Q: What does PET-MAD (a learned potential) give for the Si hop via Si1+–O–Si4+ at the (110) Si/SiO2 interface (model A, strain ε = -0.1%, across 28, θ_Si–O–Si = 150°)?
A: The formation energy relative to the atom in crystalline Si is 2.19 eV and the energy change in the hop is 0.518 eV.

Q: What does PET-MAD (a learned potential) give for C hopping along Si¹⁺-O-Si³⁺ at a Si(110)/SiO2 interface, model A (across 26: Si-O-Si 148°) at -0.1% strain?
A: The formation energy relative to the atom in crystalline Si is 3.50 eV and the migration barrier is 0.712 eV.

Task: estimate the HSE06 (CP2K, on a learned potential's structure) result for P migration along Si³⁺-O-Si⁴⁺ at a thick rough Si(001)/SiO2 interface under +4.0% strain (model E, across site 7, Si-O-Si angle 129°).
Answer: formation energy relative to the atom in crystalline Si 2.35 eV and migration barrier 1.72 eV